First-principles data

With r²SCAN+SOC, we obtain for free carriers (electrons) in ordered MgSe$_{0.5}$S$_{0.5}$ (I$\bar{4}$2d) a highest power factor over relaxation time (300 K) of 6.0 ×10¹⁰ W/(m K² s), a highest power factor over relaxation time (600 K) of 21 ×10¹⁰ W/(m K² s) and a highest power factor over relaxation time (900 K) of 40 ×10¹⁰ W/(m K² s).

Calculations on ordered In$_{0.5}$Ga$_{0.5}$N (Pmc2$_{1}$) with r²SCAN+SOC (remark: The undoped crystal's own electrons and holes change the coefficient by 10 μV/K or more up to 10¹⁸ per cm³ at 900 K, and the second set's often at heavier doping and lower temperature too. Those values hang on the gap, and on giving electrons and holes the same relaxation time. r2SCAN usually makes a gap too narrow. HSE06 gives these bands a gap of 1.60 eV) yield a undoped conductivity over relaxation time (a, 600 K) of 0.0014 ×10¹⁸ per Ω m s, a undoped conductivity over relaxation time (a, 900 K) of 0.039 ×10¹⁸ per Ω m s, a undoped conductivity over relaxation time (b, 600 K) of 0.0012 ×10¹⁸ per Ω m s, a undoped conductivity over relaxation time (b, 900 K) of 0.035 ×10¹⁸ per Ω m s, a undoped conductivity over relaxation time (c, 600 K) of 0.0012 ×10¹⁸ per Ω m s and a undoped conductivity over relaxation time (c, 900 K) of 0.037 ×10¹⁸ per Ω m s.

With r²SCAN+SOC, we obtain for electrons in Ca6HfS8 (Fm-3m) a highest power factor over relaxation time (300 K) of 9.6 ×10¹⁰ W/(m K² s), a highest power factor over relaxation time (600 K) of 28 ×10¹⁰ W/(m K² s) and a highest power factor over relaxation time (900 K) of 46 ×10¹⁰ W/(m K² s).

Calculations on RuIn$_{3}$ (P4$_{2}$/mnm) (600 K) with r2SCAN yield a lattice thermal conductivity of 1.9 W/(m K), an isotopically pure lattice thermal conductivity of 1.9 W/(m K), a lattice thermal conductivity in 100 nm grains of 1.4 W/(m K), a lattice thermal diffusivity of 1.1 mm²/s, an isochoric heat capacity of 1.82 MJ/(m³ K) and a heat capacity weighted anharmonic linewidth percent of frequency of 2.6.